compound  space group  method  wavenumber of the lowest-lying optical phonon at the Brillouin zone centre (negative if imaginary) [1/cm]
CaPdTe  I41md  PET-OMAD-S (machine-learned potential)  36.83
OsCuAl  P4/nmm  HSE06  80.83